DFT results

* BiSnInAg3 (R3): PET-OMAD-S (machine-learned potential) atomic volume 22 Å³ per atom
* Co2Ca2SiN (Immm), -1% (010) biaxial strain: PBEsol+DMFT largest long-lived d-shell local moment in the paramagnetic state 0.207 Bohr magnetons, largest instantaneous d-shell moment m_inst 1.401 Bohr magnetons, mass enhancement m*/m 1.420
* In2SrBa2As4 (C2/m), +2.4% (001) biaxial strain: PBEsol calculated band-gap energy 0.0 eV
* Pb5Si4C3 (Pm), at 1 GPa: PET-OMat-S (machine-learned potential) atomic volume 24 Å³ per atom
* C (C2/m), under uniaxial strain of +1% in the [100] direction: LDA calculated band-gap energy 3.6 eV; vs measured: unstrained C (diamond, Fd-3m): band gap = 5.4 eV (300 K)
* Ir2PdSi2 (P-3m1): PET-OMat-S (machine-learned potential) (remark: without LO-TO splitting) highest optical phonon frequency at Γ 346 cm⁻¹
* Pt3ReY2Si4 (P-4m2): v2-sregTM electronic DOS in a window of about ±0.2 eV centered on the Fermi energy 0.362 states/eV per atom
* AlIn3GaN5 (R3m): PBEsol (remark: doubtful: the gap is so narrow that the bands may be inverted) mh* (harmonic average over directions) 0.125 mₑ